Calculated properties

trigonal ordered ZnSe0.5Te0.5 in P3m1, +1% equibiaxial strain in (10-10)
functional: PBE
hole mass (harmonic mean over directions): 0.180 m_e
energy relative to the unstrained cell: 1.309 meV/atom
mean in-plane stress, positive in tension: 0.890 GPa

rhombohedral ordered MgGe0.5Si0.5O3 in R3
functional: PBE
hole mass (harmonic mean over directions): 2.198 m_e

rhombohedral AlLaO3 in R-3c
functional: PBE
hole mass (harmonic mean over directions): 1.662 m_e

CdZnTe2 in P3m1, +0.5% biaxial strain in the (0001) plane
functional: PBE
hole mass (harmonic mean over directions): 0.180 m_e
energy relative to the unstrained cell: 0.307 meV/atom
mean in-plane stress, positive in tension: 0.372 GPa

tetragonal ZnSnO2 in P4mm
functional: PBE+D3
remark: doubtful
hole mass (harmonic mean over directions): 1.825 m_e

ordered Mo0.25W0.75S0.5Se1.5, atomically thin sheet, strained -1% along both in-plane axes
functional: r2SCAN+rVV10
hole mass (harmonic mean over directions): 0.489 m_e
energy relative to the unstrained cell: 3.303 meV/atom
mean in-plane stress, positive in tension: -1.705 N/m

ZrPN3 in Amm2
functional: PBEsol
remark: doubtful
hole mass (harmonic mean over directions): 0.873 m_e

monoclinic SnGeSiN4 in Pm, shear strain of +1.8% between the [010] and [001] directions
functional: PBE
remark: doubtful: the k-points may have missed a band edge, or a crossing of bands
hole mass (harmonic mean over directions): 1.685 m_e

trigonal PtCs2C2 in P-3m1, -2.25% equibiaxial strain in (10-10)
functional: GLLB-SC
remark: doubtful
hole mass (harmonic mean over directions): 0.482 m_e

monoclinic Al3YIn4N8 in Cm
functional: LDA
remark: doubtful
hole mass (harmonic mean over directions): 0.477 m_e

orthorhombic ordered Sn0.25Ge0.25Si0.5O2 in Imm2, ε_[010] = +0.5%, uniaxial
functional: PBEsol
hole mass (harmonic mean over directions): 1.339 m_e
energy relative to the unstrained cell: 0.248 meV/atom
uniaxial stress, positive in tension: 2.063 GPa

ZrI4 in P2/c
functional: GLLB-SC
hole mass (harmonic mean over directions): 0.714 m_e

trigonal MnSnSr2O6 in P-3m1
functional: PBEsol
remark: not the ground state
hole mass (harmonic mean over directions): 2.881 m_e
shear modulus (Hill average): 28.79 GPa
Young's modulus (Hill average): 76.16 GPa
elastic constant C11: 129.6 GPa
elastic constant C12: 38.89 GPa
elastic constant C13: 19.20 GPa

tetragonal InMn2NaTe4 in I-42m, ε_[110] = +3%, uniaxial
functional: PBE
remark: doubtful
hole mass (harmonic mean over directions): 1.664 m_e

monoclinic ZnCd2Te3 in Cm
functional: PBE
hole mass (harmonic mean over directions): 0.151 m_e
shear modulus (Hill average): 15.51 GPa
Young's modulus (Hill average): 40.87 GPa
Poisson's ratio (Hill average): 0.318
longitudinal speed of sound in a polycrystal: 3.252 km/s

Ta2O5 in Cmmm, -0.5% biaxial strain in the (100) plane
functional: r2SCAN+rVV10
hole mass (harmonic mean over directions): 2.056 m_e
energy relative to the unstrained cell: 1.249 meV/atom
mean in-plane stress, positive in tension: -2.614 GPa

TiO2 in P3221, +1.5% biaxial strain in the (0001) plane
functional: PBEsol
remark: doubtful
hole mass (harmonic mean over directions): 1.541 m_e
experimental value: unstrained TiO2 (anatase, I41/amd): hole mass 0.8 m_e

Zr2TiSiO8 in I-4
functional: PBE+U
remark: doubtful
hole mass (harmonic mean over directions): 2.551 m_e

LiBeAs in P4/nmm, +2% uniaxial strain along [100], other dimensions held
functional: WC
hole mass (harmonic mean over directions): 0.285 m_e
energy relative to the unstrained cell: 2.603 meV/atom
uniaxial stress, positive in tension: 2.698 GPa

rhombohedral GaIn2LuO6 in R3
functional: LDA
remark: doubtful
hole mass (harmonic mean over directions): 2.352 m_e

AlVSe4 in I-4
functional: PBEsol
remark: doubtful: the gap is so narrow that the bands may be inverted
hole mass (harmonic mean over directions): 0.560 m_e

rhombohedral ordered Cd0.2Zn0.8S in R3m
functional: PBEsol
hole mass (harmonic mean over directions): 0.509 m_e

ordered In0.5Ga0.5S0.5Se0.5, atomically thin sheet, uniaxial strain ε_xx = -1%, x ∥ shortest lattice vector
functional: PBE
hole mass (harmonic mean over directions): 0.293 m_e
energy relative to the unstrained cell: 0.703 meV/atom
uniaxial stress, positive in tension: -0.586 N/m

monoclinic ZnCdMgO3 in Cm, +1.5% equibiaxial strain in (001)
functional: PBEsol
remark: doubtful
hole mass (harmonic mean over directions): 0.608 m_e

trigonal Al2YScO6 in P-3m1, -3% equibiaxial strain in (0001)
functional: LDA
hole mass (harmonic mean over directions): 1.188 m_e

rhombohedral InZnScO4 in R3m
functional: LDA
hole mass (harmonic mean over directions): 0.830 m_e

monoclinic Y2GaBN4 in Cm
functional: PBE
remark: doubtful
hole mass (harmonic mean over directions): 1.474 m_e

tetragonal LiH2N in I-4, external pressure of 2 GPa
functional: r2SCAN+rVV10
hole mass (harmonic mean over directions): 3.993 m_e

matlockite-type SrFBr in P4/nmm, -3% uniaxial strain along [110], other dimensions held
functional: r2SCAN
remark: doubtful
hole mass (harmonic mean over directions): 1.193 m_e

monoclinic ordered WS1.75Se0.25 in Pm, ε_[010] = +0.5%, uniaxial
functional: rev-vdW-DF2
hole mass (harmonic mean over directions): 0.639 m_e

monoclinic TaLuCl8 in P2
functional: PBEsol
remark: doubtful
hole mass (harmonic mean over directions): 2.207 m_e

In2YAlN4 in Ama2
functional: mBJ
remark: doubtful
hole mass (harmonic mean over directions): 0.609 m_e